First-principles data

Q: What does PBE give for ZrNbC2 (R-3m)?
A: The density of states at the Fermi level is 0.333 states/eV per atom and the average electron speed at the Fermi level is 6.705 10⁵ m/s.

Q: What does PBE+D3(BJ) give for ZnSiN2 (R-3m)?
A: The elastic stiffness c13 is 101.8 GPa, the elastic stiffness c33 is 534.5 GPa, the elastic stiffness c44 is 87.79 GPa, the Poisson's ratio from the Hill-averaged bulk and shear moduli is 0.257, the v_L (polycrystal) is 8.822 km s⁻¹ and the polycrystalline shear wave velocity is 5.045 km s⁻¹.

Task: estimate the r2SCAN result for SrSc2TiO6 (P4/mmm) (remark: doubtful).
Answer: conduction-band effective mass 1.27 m₀

Task: estimate the PBE result for TiNbO4 (Pmn2_1) (remark: doubtful: it includes the strain energy of another functional's geometry).
Answer: formation energy per atom -2.85 eV/atom